{"compound": "F at the Σ7 (0001) twist grain boundary in hcp Ru", "system": "substituting for Ru, 0.75 solute atoms per nm²", "method": "r²SCAN", "shortest F–Ru interatomic distance [Å]": 2.08, "net atomic charge of the F solute from Bader analysis [e]": -0.72, "expansion normal to the boundary relative to the clean boundary [Å]": 0.00}